First-principles data

ZrSc2O [P63/mmc], (11-20) facet, film 6.3 angstroms in thickness / GGA-PBEsol / work function: 3.16 eV
AlYMg [P-62m], (10-10) facet, film 12.6 angstroms in thickness / r²SCAN / work function: 3.27 eV